Crystal	System	Method	Remark	Calculated mean energy of the second-lowest spin-majority Mo d level within the gap, measured from the valence-band maximum [eV]	Calculated bottom of the second-lowest majority-spin Mo d level in the gap (above the valence band edge) [eV]	Calculated top of the second-lowest majority-spin Mo d level in the gap (above the valence band edge) [eV]	Occupation of the second-lowest majority-spin Mo d level in the band gap [%]	Share on Mo of the second-lowest majority-spin Mo d level in the gap [%]
Zn$_2$SnO$_4$ (P$_{4122}$) doped with Mo on 6.25% of the Sn sites (7.7×10²⁰ cm⁻³)	periodically repeated neutral dopants, lattice constants fixed at the undoped r2SCAN values, no SOC	TASK on r2SCAN geometries	not checked against measurements	2.77	2.76	2.78	0.0	76